First-principles data

In2ScNaCl6 in #225 by r2SCAN+rVV10 => total magnetic moment per atom 0.00 μB per atom
PbTl5CaH in #129 by r2SCAN+rVV10 => total magnetic moment per atom 0.00 μB per atom